At the DFT-HSE06 level, Au6Cs4S5 (P31m) shows a calculated smallest direct gap of 3.16 eV, a calculated Eg^SOC of 3.02 eV and a calculated minimum direct band gap with spin-orbit coupling of 3.06 eV.
At the DFT-HSE06 level, ZnCaRb2As2 (Ibam) shows a calculated smallest direct gap of 1.84 eV and a calculated Eg^SOC of 1.52 eV.
At the DFT-HSE06 level, Ba2BiMnS5 (Cmc21) shows a calculated smallest direct gap of 0.79 eV and a calculated Eg^SOC of 0.62 eV.
According to DFT-HSE06, SnDy3Na3Se8 (R-3m) (remark: 4f levels left out) has a calculated smallest direct gap of 0.83 eV.
At the DFT-HSE06 level, YGdBr3 (C2/m) shows a calculated smallest direct gap of 1.05 eV.
According to DFT-r2SCAN, OsSc6O12 (R-3) has a calculated smallest direct gap of 0.29 eV and a calculated Eg^SOC of 0.28 eV.
According to DFT-HSE06, C2H6BaN4O5 (P21/c) has a calculated smallest direct gap of 5.92 eV and a calculated Eg^SOC of 5.90 eV.
According to DFT-HSE06, TaSeAt (F-43m) has a calculated smallest direct gap of 0.58 eV.